Computed values

Crystal; Symmetry; Method; Remark; Heat of formation [eV per atom]
InAl4Sb5; I-4m2; MACE-MPA-0 (machine-learned potential); -; -0.15
Nb3Fe3Ni3In2Ga; Imm2; MACE-MPA-0 (machine-learned potential); -; -0.10
Ba3SnO4; I4/mmm; optB88-vdW; -; -2.38
SnSi11; P3m1; DFT-r2SCAN; -; 0.08
LiHf4InC2; P-6m2; r2SCAN+D3(BJ)-ATM; -; -0.63
YZrCu2; Fm-3m; DFT-PBEsol; -; -0.09
K2SCl4IBr; I4; r2SCAN+D3(BJ)-ATM+SOC; -; -1.14
Bi3AsSe6; R3m; rVV10; -; -0.29
Zr2V3Mn; R-3m; DFT-HSE06; -; 0.20
CsPb2F5; I4/mmm; r2SCAN+rVV10+SOC; -; -2.59
Pt2AgGa; P4/mmm; PET-OMat-S (machine-learned potential); -; -0.39
HgInBiSe; R3m; PET-OMAD-S (machine-learned potential); -; -0.08
Al2ScSn; P4/mmm; DFT (LDA); -; -0.41
MgGaAlSeS2Te; P1; DFT-HSE06; -; -0.99
ScV2N3; Immm; DFT-HSE06; doubtful: it includes the strain energy of another functional's geometry; -1.31
Pb4Se2TeS; Cm; DFT-PBEsol; -; -0.49
Ag3InAl2Se6; I-4; r2SCAN+D3(BJ); -; -0.64
InGa3Sb4; I-42m; mBEEF; -; -0.19
TaW3; Cmcm; vdW-DF-cx; -; -0.09
AgCuCl6; R-3; DFT-r2SCAN; -; -0.34
MgTa2S6; C2/m; MACE-MPA-0 (machine-learned potential); -; -0.82
In3Al2P5; Imm2; DFT-r2SCAN; -; -0.52
Ba3GeS4O; R3m; DFT-HSE06; -; -1.88
SrMgAg2In2; P-3m1; PET-MAD-S 1.6 (machine-learned potential); -; -0.33